compound, case, method, remark, nuclear quadrupole coupling constant C_Q of ¹⁷O [MHz]
a-InGaZnO4 cooled at a rate of 3 × 10¹² K/s, "O atom (bonded to 1 In, 1 Ga and 2 Zn; 2.99 Å from the defect) at an O vacancy holding one H (charge -1; as H on metal; the missing O was bonded to 1 Ga and 3 Zn; nearest metals Zn at 2.0 Å, Ga at 2.0 Å, In at 2.1 Å, Zn at 2.8 Å and Ga at 2.9 Å)", HSE06 on r2SCAN geometries, "such values missed their lab check; a learned potential made the glass; metals trap two of the electrons, and in HSE06 such forms are almost never as stable as charge +1", -1.87